Calculated properties

| Crystal | Space group | Theory | m_e* (DOS) [m₀] | Effective density of states for electrons at T = 300 K [per cm³] | Splitting between the lowest and second-lowest conduction bands [eV] | Hole effective mass m_h* [m₀] | Hole DOS mass m_dh [m₀] | Effective density of states in the valence band at 300 K [per cm³] |
|---|---|---|---|---|---|---|---|---|
| Rb3TeF | Pm-3m, cubic | r2SCAN+rVV10 | 0.27 | 3.6e+18 | 0.50 | 1.3 | 2.7 | 1.1e+20 |
| Tl2TeI2Br4 | I4/m, tetragonal | r2SCAN+rVV10 | 1.9 | 6.7e+19 | 0.74 | 1.9 | 2.4 | 9.6e+19 |